DFT results

1. Cs2TeI6 [Fm-3m]: r2SCAN electronic dielectric permittivity ε_el (r2SCAN meta-GGA) 5.22
2. ThScB4 (thorium scandium boride) [P6/mmm]: r2SCAN electrical resistivity of a square nanowire 8 nm wide at 300 K (r2SCAN) 32.6 μΩ·cm
3. BaTeS3 [Pnma]: r2SCAN net magnetization 0.0 μ_B/atom
4. Ti2O3F [P4/mmm], wavelength: 633, thickness: 10: PBEsol, from the optical spectrum ħω_p (Drude) 4.13 eV